Task: estimate the transition-state theory on r²SCAN+rVV10 result for bis(ethylcyclopentadienyl)ruthenium adsorbed on a full inhibitor layer of acetic acid (bound by AcOH + OH* → C2H3O2* + H2O; 0.7 per nm²) on SiOCH model surface of methylated a-SiO$_{2}$ (2.8 Si-CH$_{3}$/nm², 1.4 OH/nm²) (1.45 nm² cell, gas at 10 Pa) (remark: not checked against measurements; one patch of a glass that a learned potential made; the slab may have a lower form; with estimated vibrations).
Answer: log10 of the fractional coverage of physisorbed or chemisorbed intact molecules in equilibrium with the gas at 250 °C, not counting reactions -8.6

Task: estimate the transition-state theory on r²SCAN+rVV10 result for H2O adsorbed on a full inhibitor layer of benzenethiol (bound by PhSH + OH* → C6H5S* + H2O; 4.2 per nm²) on OH-terminated amorphous HfO$_{2}$ (6.7 OH nm⁻²) (1.19 nm² cell, gas at 10 Pa) (remark: this method missed its lab check on layers' densities and losses; one patch of a glass that a learned potential made).
Answer: log10 of the fractional coverage of physisorbed or chemisorbed intact molecules in equilibrium with the gas at 250 °C, not counting reactions -2.0

Q: What does transition-state theory on r²SCAN+rVV10 give for tetrakis(dimethylamido)hafnium adsorbed on a full inhibitor layer of butanethiol (bound by BuSH → C4H9S* + ½ H2; 5.7 per nm²) on pristine Ru(0001) (1.57 nm² cell, gas at 10 Pa) (remark: not checked against measurements; with estimated vibrations)?
A: The log10 of the fractional coverage of physisorbed or chemisorbed intact molecules in equilibrium with the gas at 250 °C, not counting reactions is -10.5.

Task: estimate the transition-state theory on HSE06-D3(BJ)//r²SCAN+rVV10 result for Mo(CO)6 adsorbed on β-Si$_{3}$N$_{4}$(0001) with mixed OH/NH termination (6.0 and 6.0 groups per nm², respectively) (1.50 nm² cell, gas at 10 Pa) (remark: not checked against measurements; the slab has a lower form).
Answer: log10 of the fractional coverage of physisorbed or chemisorbed intact molecules in equilibrium with the gas at 250 °C, not counting reactions -7.6